Task: estimate the PBE0-D3(BJ) on r2SCAN+rVV10 geometries result for the reaction P-O + NH3 → P-NH2 + H-O of one molecule with one P-O bond in borophosphosilicate glass with three B and two P to 14 Si (modelled as Si28B6P4O75) (at one 1.58 Å bond picked as typical, with the attacked P bonded to 4 O, and the leaving O to 1 B and 1 P at an angle of 140° to the bond) (remark: not checked against measurements; the glass is a bond-switching model; other bonds change too).
Answer: energy of the molecule beside the bond before it reacts (relative to the free gas and the empty glass) -0.79 eV

Q: What does PBE0-D3(BJ) on r2SCAN+rVV10 geometries give for the reaction Si-C + HF → Si-F + H-C of one molecule with one Si-C bond in hydrogenated amorphous silicon carbon nitride (SiCN:H) with 39 at.% H (model composition Si<sub>36</sub>N<sub>22</sub>C<sub>28</sub>H<sub>54</sub>) (at one 1.89 Å Si–C bond selected for a low-energy product, attacked Si coordinated by 1 H, 1 N and 2 C, leaving C by 1 H and 3 Si at 90°, 110° and 146° to that bond) (remark: not checked against measurements; the glass is a bond-switching model)?
A: The energy of the molecule beside the bond before it reacts (relative to the free gas and the empty glass) is -0.31 eV.

Q: What does r2SCAN+rVV10 give for the reaction Si-CH3 + HF → Si-F + CH4 of one molecule with one Si-CH3 bond in porous OSG (SiCOH) with CH3/Si = 2/3 (Si<sub>27</sub>C<sub>18</sub>O<sub>45</sub>H<sub>54</sub> cell) (at one 1.84 Å bond picked for a low transition state, with the attacked Si bonded to O at 1.62, O at 1.62, O at 1.63 and C at 1.84 Å, and the leaving C to H at 1.09, H at 1.09, H at 1.10 and Si at 1.84 Å at angles of 110°, 111° and 111° to the bond) (remark: not checked against measurements; the glass is a bond-switching model)?
A: The energy of the molecule beside the bond before it reacts (relative to the free gas and the empty glass) is -0.46 eV.

Task: estimate the r2SCAN+rVV10 result for the reaction Si-C + HF → Si-F + H-C of one molecule with one Si-C bond in amorphous hydrogenated silicon carbide (a-SiC:H) containing 42 at.% hydrogen (Si<sub>40</sub>C<sub>44</sub>H<sub>60</sub> model) (for one 1.9 Å bond chosen for a low-energy transition state, attacked Si bonded to 4 C, leaving C bonded to 4 Si at 86°, 121° and 122° to that bond) (remark: not checked against measurements; the glass is a bond-switching model).
Answer: energy of the molecule beside the bond before it reacts (relative to the free gas and the empty glass) -0.43 eV